First-principles data

Calculations on a pair of Ti atoms, each substituting for Cu, in Cu (Fm-3m, cubic) (supercell of 108 sites, pair distance 3.56 Å, ideal sites 3.57 Å apart, 4 shared host neighbours) with RPBE on rescaled r2SCAN geometries (remark: the same calculation in r2SCAN missed its lab check on indium's pairs in Cu and Ag; the interaction reaches far, so further shells and periodic images may matter) yield a binding energy (positive if they attract) of 0.090 eV.